Computed values

compound	space group	functional	formation energy [eV per atom]
KNa₂TlBr₄	Imma	r2SCAN+rVV10	-1.6